Calculated properties

BiSeO [#139], uniaxial strain ∥ [001]: +2%, transverse dimensions constant by PET-OMat-S (machine-learned potential) => strain-induced change in total energy 2.739 meV atom⁻¹, σ_uniaxial (tensile > 0) 2.033 GPa
In4Se3S [R3m], +0.5% uniaxial strain along [11-20] by MACE-MPA-0+D3(BJ) (machine-learned potential) => strain-induced change in total energy 0.126 meV atom⁻¹, σ_uniaxial (tensile > 0) 0.277 GPa
AuRb₅I₄ [#139], +1% (001) biaxial strain by DFT-r2SCAN => strain-induced change in total energy 0.878 meV atom⁻¹, mean biaxial stress (tension positive) 0.277 GPa
ScSr₂O₃Cl [#129], uniaxial strain ∥ [110]: -1.5% by DFT-r2SCAN => strain-induced change in total energy 2.000 meV atom⁻¹, σ_uniaxial (tensile > 0) -2.561 GPa
Ga₃In₃Sb₂P₄ [#8], -1.6% (001) biaxial strain by DFT-PBEsol => strain-induced change in total energy 4.651 meV atom⁻¹, mean biaxial stress (tension positive) -1.887 GPa
pyrite-type GeN₂, +1% (001) biaxial strain by SevenNet-l3i5+D3(BJ) (machine-learned potential) => strain-induced change in total energy 2.830 meV atom⁻¹, mean biaxial stress (tension positive) 5.007 GPa
gallium nitride (GaN) [#160], -0.8% (0001) biaxial strain by DFT-PBEsol => strain-induced change in total energy 2.009 meV atom⁻¹, mean biaxial stress (tension positive) -3.582 GPa
Bi₄MgO₈ [#2], +2% (001) biaxial strain by PET-OMAD-S+D3(BJ) (machine-learned potential) => strain-induced change in total energy 6.369 meV atom⁻¹, mean biaxial stress (tension positive) 3.341 GPa
ordered In₀.₂₅Ga₀.₇₅P [#156], under biaxial strain of -3.6% in the (101̄0) plane, other dimensions fixed by PET-OMat-S (machine-learned potential) => strain-induced change in total energy 33.66 meV atom⁻¹, mean biaxial stress (tension positive) -7.254 GPa
chalcopyrite SnMgP₂, uniaxial strain ∥ [110]: +3.6% by r2SCAN+D3(BJ)-ATM => strain-induced change in total energy 7.072 meV atom⁻¹, σ_uniaxial (tensile > 0) 2.512 GPa
ordered Zn₀.₅Cd₀.₅O [#123], uniaxial strain ∥ [001]: +2.4% by DFT-HSE06 => strain-induced change in total energy 2.618 meV atom⁻¹, σ_uniaxial (tensile > 0) 2.934 GPa
Li2O [P42/mnm], +1.5% uniaxial strain along [100], other dimensions held by PBEsol+D3(BJ) => strain-induced change in total energy 0.318 meV atom⁻¹, σ_uniaxial (tensile > 0) 1.236 GPa
Al2CO [I-42d], +2% uniaxial strain along [100], other dimensions held by PET-OMAD-S (machine-learned potential) => strain-induced change in total energy 2.770 meV atom⁻¹, σ_uniaxial (tensile > 0) 3.931 GPa
hcp Al [P63/mmc], +1.6% uniaxial strain along [0001], other dimensions held by EAM (force field) => strain-induced change in total energy 1.037 meV atom⁻¹, σ_uniaxial (tensile > 0) 1.287 GPa
GaRhFeZr [#216], under biaxial strain of +1.5% in the (001) plane, other dimensions fixed by MS-PBEl => strain-induced change in total energy 8.969 meV atom⁻¹, mean biaxial stress (tension positive) 6.503 GPa
Al₂GaBP₄ [#156], under biaxial strain of +1.5% in the (0001) plane, other dimensions fixed by optPBE-vdW => strain-induced change in total energy 5.283 meV atom⁻¹, mean biaxial stress (tension positive) 2.943 GPa
AlGa₆AsSb₆ [#44], uniaxial strain ∥ [100]: +0.5% by DFT-r2SCAN => strain-induced change in total energy 0.203 meV atom⁻¹, σ_uniaxial (tensile > 0) 0.464 GPa
wurtzite-derived zinc silicon nitride, +1% (001) biaxial strain by MACE-MPA-0 (machine-learned potential) => strain-induced change in total energy 2.825 meV atom⁻¹, mean biaxial stress (tension positive) 4.180 GPa
cuprous oxide (Cu₂O) [#224], uniaxial strain ∥ [111]: +1.5% by DFT-r2SCAN => strain-induced change in total energy 0.163 meV atom⁻¹, σ_uniaxial (tensile > 0) 0.268 GPa
hexagonal zinc sulfide, [0001]–[11̄00] shear strain: +0.75% by PET-OMat-S (machine-learned potential) => strain-induced change in total energy 0.103 meV atom⁻¹, τ 0.222 GPa
Ga3Al2BAs6 [P3m1], +1.6% biaxial strain in the (0001) plane by MS2 => strain-induced change in total energy 5.735 meV atom⁻¹, mean biaxial stress (tension positive) 2.658 GPa
rhombohedral aluminum carbide [#166], uniaxial strain ∥ [112̄0]: +3%, transverse dimensions constant by DFT-r2SCAN => strain-induced change in total energy 10.47 meV atom⁻¹, σ_uniaxial (tensile > 0) 9.566 GPa
scheelite calcium tungstate, +0.75% (001) biaxial strain by DFT-PBEsol => strain-induced change in total energy 0.773 meV atom⁻¹, mean biaxial stress (tension positive) 1.266 GPa
ordered Ge₀.₅Si₀.₅O₂ [#109], uniaxial strain ∥ [110]: +2% by rigid-ion Morse (force field) => strain-induced change in total energy 3.688 meV atom⁻¹, σ_uniaxial (tensile > 0) 6.528 GPa